Task: estimate the r2SCAN meta-GGA result for the a-SiO2/a-HfO2 heterostructure with a ternary oxide interlayer of 75 cation% La and 25 cation% Cs (remark: a learned potential made the glass).
Answer: shift in threshold voltage -0.887 V, thickness gain 3.19 Å and energy per cation relative to the crystalline oxide -0.824 eV

Q: What does r2SCAN meta-GGA give for the a-SiO2/ytterbium oxide/a-HfO2 heterostructure (remark: a learned potential made the glass)?
A: The shift in threshold voltage is -0.272 V, the thickness gain is 2.48 Å and the energy per cation relative to the crystalline oxide is 0.145 eV.

Q: What does r2SCAN meta-GGA give for amorphous SiO2/HfO2 with an oxide layer of 50% Eu and 50% Ho (remark: a learned potential made the glass)?
A: The shift in threshold voltage is -0.386 V, the thickness gain is 2.61 Å and the energy per cation relative to the crystalline oxide is -0.129 eV.

Task: estimate the r2SCAN meta-GGA result for the a-SiO2/a-HfO2 heterostructure with a ternary oxide interlayer of 50 cation% Be and 50 cation% Ta (remark: a learned potential made the glass).
Answer: shift in threshold voltage 0.034 V, thickness gain 2.18 Å and energy per cation relative to the crystalline oxide 0.367 eV

Task: estimate the r2SCAN meta-GGA result for amorphous SiO2/HfO2 with an oxide layer of 50% B and 50% Ba (remark: a learned potential made the glass).
Answer: shift in threshold voltage -0.897 V, thickness gain 2.57 Å and energy per cation relative to the crystalline oxide -1.05 eV

Q: What does r2SCAN meta-GGA give for amorphous SiO2/HfO2 with an oxide layer of 75% Sr and 25% Gd (remark: a learned potential made the glass)?
A: The shift in threshold voltage is -1.02 V, the thickness gain is 2.57 Å and the energy per cation relative to the crystalline oxide is -0.886 eV.

Q: What does r2SCAN meta-GGA give for the a-SiO2/a-HfO2 heterostructure with a ternary oxide interlayer of 75 cation% Al and 25 cation% Li (remark: a learned potential made the glass)?
A: The shift in threshold voltage is -0.305 V, the thickness gain is 1.71 Å and the energy per cation relative to the crystalline oxide is 0.086 eV.

Q: What does r2SCAN meta-GGA give for the a-SiO2/a-HfO2 heterostructure with a ternary oxide interlayer of 75 cation% Al and 25 cation% Th (remark: a learned potential made the glass)?
A: The shift in threshold voltage is 0.058 V, the thickness gain is 2.25 Å and the energy per cation relative to the crystalline oxide is 0.447 eV.

Task: estimate the r2SCAN meta-GGA result for the a-SiO2/a-HfO2 heterostructure with a ternary oxide interlayer of 75 cation% Al and 25 cation% P (remark: a learned potential made the glass).
Answer: shift in threshold voltage 0.041 V, thickness gain 2.42 Å and energy per cation relative to the crystalline oxide 0.060 eV

Task: estimate the r2SCAN meta-GGA result for the a-SiO2/a-HfO2 heterostructure with a ternary oxide interlayer of 75 cation% Be and 25 cation% Al (remark: a learned potential made the glass).
Answer: shift in threshold voltage 0.240 V, thickness gain 1.37 Å and energy per cation relative to the crystalline oxide 0.480 eV

Task: estimate the r2SCAN meta-GGA result for the a-SiO2/a-HfO2 heterostructure with a ternary oxide interlayer of 75 cation% Ta and 25 cation% Al (remark: a learned potential made the glass).
Answer: shift in threshold voltage 0.017 V, thickness gain 2.98 Å and energy per cation relative to the crystalline oxide 0.261 eV

Q: What does r2SCAN meta-GGA give for amorphous SiO2/HfO2 with an oxide layer of Na (remark: a learned potential made the glass)?
A: The shift in threshold voltage is -1.59 V, the thickness gain is 1.55 Å and the energy per cation relative to the crystalline oxide is -1.29 eV.